Computed values

r2SCAN gives the fcc Cu Σ13 (510)[001] symmetric tilt GB with Ru at the boundary (substituting for Cu, 3.07 solute atoms per nm²) (remark: the functionals differ on the solute's moment) a Ru solute magnetic moment of 1.43 μB.